Simulation summary

Formula; System; Functional; Remark; net Ru GPC at 300 °C [atoms/nm²]; net Ru GPC at 400 °C [atoms/nm²]
thermal ALD of Ru on Ru(0001) from Ru(Me-amd)2(CO)2, then O3, then H2; doses: 10 Pa for 2 s then 100 Pa for 10 s then 100 Pa for 10 s, with 5 s purges, Me-amd: N,N'-dimethylacetamidinate; a mean-field microkinetic model on r2SCAN+rVV10//rev-vdW-DF2 (worse than guessing on published processes); "this model missed its lab check; the model has no sink for the precursor's carbon, so any that stays limits growth; self-limited growth"; 3.2; 3.0